Computed values

At the PBE0-D3(BJ)//ωB97X-D3(BJ) level, the gas-phase dissociative ionization e⁻ + SiCl2(OH) → SiCl2 + OH⁺ + 2 e⁻ (remark: not checked against measurements) shows a thermochemical threshold energy at 0 K of 16.54 eV.
At the B2GP-PLYP-D3(BJ)//ωB97X-D3(BJ) level, the gas-phase dissociative electron attachment e⁻ + SiBr(OMe)3 → SiBr(OMe)2 + OCH3⁻ (remark: not checked against measurements) shows a thermochemical threshold energy at 0 K of 3.66 eV.
At the ωB97M-V//ωB97X-D3(BJ) level, the gas-phase dissociative electron attachment e⁻ + TiEtCl2 → TiEtCl + Cl⁻ (remark: not checked against measurements) shows a thermochemical threshold energy at 0 K of 1.19 eV.
At the B2GP-PLYP-D3(BJ)//ωB97X-D3(BJ) level, the gas-phase dissociative electron attachment e⁻ + Ta(NtBu)F → TaF⁻ + NtBu (remark: not checked against measurements) shows a thermochemical threshold energy at 0 K of 5.69 eV.
At the CCSD(T)//ωB97X-D3(BJ) level, the electron-induced dipolar dissociation of gaseous CHBr3 into Br⁻ and CHBr2⁺ (remark: not checked against measurements) shows a thermochemical threshold energy at 0 K of 7.34 eV.
According to CCSD(T)//ωB97X-D3(BJ), the gas-phase dissociative ionization e⁻ + SiHMe3 → SiHMe2⁺ + CH3 + 2 e⁻ (remark: not checked against measurements) has a thermochemical threshold energy at 0 K of 10.62 eV.
According to ωB97M-V//ωB97X-D3(BJ), the gas-phase ion-pair formation e⁻ + Mo(MeCp) → Mo⁺ + MeCp⁻ + e⁻ (remark: not checked against measurements) has a thermochemical threshold energy at 0 K of 7.55 eV.
At the ωB97M-V//ωB97X-D3(BJ) level, gas-phase negative ion formation via e⁻ + PHCl2 → PHCl + Cl⁻ (remark: not checked against measurements) shows a thermochemical threshold energy at 0 K of -0.20 eV.